Computed values

[r2SCAN+U+rVV10] InCrF4 in C2/m: net moment = 0.50 μB per atom
[r2SCAN+U] YBiFe2O6 in R3: net moment = 0.00 μB per atom
[r²SCAN] PtPd5Ti6 in Immm, No. 71: net moment = 0.00 μB per atom
[r²SCAN] Mn3VNb2 in P63/mmc, No. 194: net moment = 0.00 μB per atom
[r2SCAN+U] SnFeNiO4 in Imma, No. 74: net moment = 0.00 μB per atom
[r2SCAN+rVV10] PuCdLi2Cl8 in P2/m, No. 10: net moment = 0.33 μB per atom
[r²SCAN] Ti4Cr2Si5 in Ibam: net moment = 0.00 μB per atom
[r²SCAN] InCoLa5 in P4/mmm, No. 123: net moment = 0.00 μB per atom